At the DFT-r2SCAN level, Pd6Ga2Sb (P-62m) shows a permittivity at 633 nm (ε1) of -0.08 and a permittivity at 633 nm (ε2) of 20.